First-principles data

the head-to-tail 90° domain wall on (011) in polar orthorhombic (Pca21) ZrO2, a twin that exchanges b and c, by the operation (a,c,-b) by LDA on r2SCAN+rVV10 geometries (remark: not checked against measurements) → domain wall formation energy (DWE) 522.7 mJ/m², barrier for rigid one-step wall motion, O staying in its cation tetrahedron 92.9 mJ/m²